Simulation summary

When gaseous W(PF3)3 (name: tris(trifluorophosphine)tungsten) is calculated with ωB97X-D3(BJ), the Hirshfeld charge on the W atom is 0.22 e and the Hirshfeld charge on each trifluorophosphine ligand is -0.07 e.
When an O atom (bonded to 2 In and 2 Zn; 2.81 Å from the defect) at an O vacancy holding one H (charge -1; as H on metal; the missing O was bonded to 2 In and 1 Zn; nearest metals In at 1.8 Å, In at 1.8 Å, Zn at 2.0 Å, Ga at 3.0 Å and Ga at 3.4 Å) in amorphous InGaZnO<sub>4</sub> quenched at 3 K/ps is calculated with LAK on r²SCAN geometries (remark: such values missed their lab check; a learned potential made the glass; metals trap two of the electrons, and in HSE06 such forms are almost never as stable as charge +1), the quadrupole coupling C_Q of ¹⁷O is 1.79 MHz.
When aqueous-phase Si–O bond rupture by OH⁻ in a strained SiO<sub>2</sub> model (Si(OH)<sub>2</sub>-O unit of the Si(OH)<sub>2</sub>O(SiH<sub>2</sub>O) ring) (with 3 extra explicit water molecules and 1 M etchant, via an associative route) is calculated with r²SCAN-D4/SMD//B3LYP-D4 (remark: this method missed its lab check), the Gibbs energy barrier at 25 °C (largest rise from the reactants or any minimum reached first) is 38.7 kJ/mol and the log10 of the Eyring rate per bond in s⁻¹ (25 °C, 1 mol/L of etchant) is 6.0.
We ran transition-state theory with Eckart tunneling on ωB97M-V//ωB97X-D3(BJ) on the gas-phase protolysis Rh(cod)Cp + HI → Rh(cod)I + CpH (cod: 1,5-cyclooctadiene) (remark: this method missed its lab check on rates) and found that its log10 of the reaction probability per collision (100 °C, high-pressure limit) is -12.3, its log10 of the reaction probability per collision (200 °C, high-pressure limit) is -10.7, its log10 of the reaction probability per collision (300 °C, high-pressure limit) is -9.6 and its log10 of the reaction probability per collision (400 °C, high-pressure limit) is -8.8.
We ran DFT (r2SCAN) on a freestanding (100) thin film (t = 0.85 nm) of TiN (Fm-3m, cubic) (4-layer slab) (remark: not checked against measurements) and found that its excess energy over the bulk crystal (0 K) is 0.216 eV/atom and its excess energy per nominal surface area (0 K) is 1.54 J/m².
We ran transition-state theory on optB88-vdW//r²SCAN+rVV10 on the reaction Hf(MeCp)2Me2 → Hf(MeCp)2Me* + Me* (Hf(MeCp)2Me2 = dimethylbis(methylcyclopentadienyl)hafnium) on a-TiO<sub>2</sub> with an OH site density of 4.1 sites/nm² (1.46 nm² surface unit cell, gas-phase pressure of 10 Pa) (remark: r2SCAN+rVV10 missed its lab check on sticking probabilities; a lower path may exist; one patch of a glass that a learned potential made; the path runs on past a lower product; the product can fall back, so it assumes a further step that takes 1 s; the saddle may be that of another motion; with estimated vibrations) and found that its log10 of the net rate per site in s⁻¹, ignoring competing reactions (150 °C) is -3.0, its log10 of the net rate per site in s⁻¹, ignoring competing reactions (250 °C) is -4.1, its log10 of the net rate per site in s⁻¹, ignoring competing reactions (350 °C) is -5.9 and its log10 of the net rate per site in s⁻¹, ignoring competing reactions (450 °C) is -7.3.
When the reaction InCp → In* + C5H5* (InCp = (cyclopentadienyl)indium) on clean Mo(110) (cell footprint 1.12 nm²) is calculated with optB88-vdW//r²SCAN+rVV10 (remark: r2SCAN+rVV10 missed its lab check on barriers; a higher saddle may lie on the way), the transition-state energy (relative to the separated reactants) is -2.23 eV.
We ran HSE06 ΔSCF on r²SCAN+rVV10 geometries on a C atom (in C4H11NSi; bonded to 3 H and C; one of 2 alike) of the adsorbed product of the step O-SiH2(NEt2)* + H → O-SiH(NEt2)* + H2 (earlier: SiH2(NEt2)2 binds at O-H and loses NEt2 as HNEt2) on low-cristobalite SiO<sub>2</sub> (101) facet terminated by single silanols at 4.9/nm² (surface coverage 0.61 nm⁻²) (remark: not checked against measurements; the product may have lower forms) and found that its core-level C 1s binding-energy shift (relative to C bonded to 3 H and C in gaseous SiH2(NEt2)2) is 0.13 eV.
We ran ωB97X-D3(BJ) on the gas-phase reaction Al(CH3)3 + Si(OH)(OSiH3)3 → Al(OSi(OSiH3)3)(CH3)2 + CH4 (second reactant: a molecular model of a lone silanol; surface modeled: silica) and found that its activation entropy at 298 K and 1 bar (from separated reactants, singlet path) is -207.0 J/(mol K) and its zero-point contribution to the activation enthalpy (from separated reactants, singlet path) is -0.3 kJ/mol.
When adsorbed C<sub>6</sub>H<sub>6</sub> on the (0001) surface of ruthenium (1.02 nm² of surface per periodic cell) is calculated with optB88-vdW//rev-vdW-DF2 (remark: not checked against measurements; a forced packing, past saturation), the mean adsorption energy per adsorbate (negative if bound) (3.9 per nm²) is -0.14 eV.
When one Mg atom on free-standing pristine monolayer 1H-WSe2 is calculated with RPBE on r²SCAN+rVV10 geometries (remark: not checked against measurements), the barrier to pass through the sheet from where it lands is 4.41 eV.
When the gas-phase reaction Ru(acac)3 → Ru(acac)2(CH3) + CH3C(O)CHCO (acac: acetylacetonate) is calculated with r²SCAN-D4//PBE0-D3(BJ) (remark: not checked against measurements), the reaction enthalpy at 298 K is 240.8 kJ/mol.